DFT results

Within MS2, the vanadium phosphide VP [I4₁md, #109] is found to have an energy per atom referenced to the NiAs-type structure of -4.49 meV per atom.
zinc-blende MgSe [F-43m] was studied in HSE06 (remark: doubtful: it includes the strain energy of another functional's geometry), where its energy per atom referenced to the NiAs-type structure equals -19.08 meV per atom.
NbS [P63/mmc] (started as wurtzite) was studied in RPA@r2SCAN (remark: doubtful: it includes the strain energy of another functional's geometry), where its energy per atom referenced to the NiAs-type structure equals 577.0 meV per atom.